[GGA-PBE] WS2, 2D slab, -0.75% biaxial strain in its plane: min. optical phonon freq. at Γ (imag. as negative) = 290.5 cm^-1
[PET-OMat-S (machine-learned potential)] monoclinic SnSi2C3 in Cm, No. 8: min. optical phonon freq. at Γ (imag. as negative) = 110.9 cm^-1
[r2SCAN meta-GGA] trigonal Nb3VC2 in P3m1, No. 156, +3.6% shear strain between [0001] and [11-20]: min. optical phonon freq. at Γ (imag. as negative) = 51.99 cm^-1
[PBE+D3(BJ)] trigonal TiAsCl in P3m1, No. 156: min. optical phonon freq. at Γ (imag. as negative) = 140.8 cm^-1
[GGA-PBEsol] anatase TiO2 in I41/amd, at 3 GPa: min. optical phonon freq. at Γ (imag. as negative) = 147.8 cm^-1, mean electronic dielectric constant ε∞ = 6.708, directionally averaged long-wavelength refractive index = 2.590, optical birefringence (extraordinary minus ordinary) = -0.121 [experimental value: TiO2 (anatase, I41/amd) at ambient pressure: electronic permittivity = 6.25 (single crystal, from square of refractive index), refractive index = 2.5612 (at 589.3 nm), size of the birefringence = 0.073 (at 589 nm, uniaxial negative)]
[GGA-PBE] Sn3Si2GeO12 in P2, at 2.5 GPa: min. optical phonon freq. at Γ (imag. as negative) = 58.54 cm^-1, mean electronic dielectric constant ε∞ = 3.478, directionally averaged long-wavelength refractive index = 1.865
[optB88-vdW] AuCu3-type YSn3, -3.6% uniaxial strain along [111]: min. optical phonon freq. at Γ (imag. as negative) = 66.04 cm^-1
[SevenNet-0 (machine-learned potential)] orthorhombic ordered Ba0.5Sr0.5Hf0.5Ti0.5O3 in Pmmm, No. 47: min. optical phonon freq. at Γ (imag. as negative) = -273.1 cm^-1
[PET-OMat-S+D3(BJ) (machine-learned potential)] orthorhombic ordered Hg0.5Zn0.5S0.5Te0.5 in Pmm2, No. 25, +0.8% biaxial strain in the (001) plane: min. optical phonon freq. at Γ (imag. as negative) = 29.64 cm^-1
[SevenNet-0 (machine-learned potential)] tetragonal LiBGeO4 in I-4, No. 82, +2.4% biaxial strain in the (001) plane, other dimensions held: min. optical phonon freq. at Γ (imag. as negative) = 210.4 cm^-1
[DFT-LDA] tetragonal ordered Mg0.5Zn0.5O in P-4m2, No. 115, +1% biaxial strain in the (001) plane: min. optical phonon freq. at Γ (imag. as negative) = 188.8 cm^-1
[DFT-LDA] orthorhombic TiNbSi2 in Pmmm, No. 47: min. optical phonon freq. at Γ (imag. as negative) = -74.26 cm^-1
[rVV10] trigonal Ge2Sc2Te5 in P-3m1, No. 164, -1.2% biaxial strain in the (0001) plane: min. optical phonon freq. at Γ (imag. as negative) = 16.78 cm^-1
[PET-MAD-S 1.6 (machine-learned potential)] orthorhombic BiNbO4 in Cmmm, No. 65: min. optical phonon freq. at Γ (imag. as negative) = -190.8 cm^-1
[MACE-MPA-0+D3(BJ) (machine-learned potential)] Sc2BiAlO6 in R3: min. optical phonon freq. at Γ (imag. as negative) = 110.6 cm^-1
[SevenNet-0 (machine-learned potential)] tetragonal Ca2TiSnO6 in P4/mmm, No. 123: min. optical phonon freq. at Γ (imag. as negative) = -172.5 cm^-1